DFT results

vdW-DF3-opt2 predicts that In2NP in P3m1 (P3m1 order with 38% unlike pairs) (remark: doubtful: it includes the strain energy of another functional's geometry) has a ΔE relative to the P3m1 ordered structure (25% unlike pairs) of 8.010 meV/atom.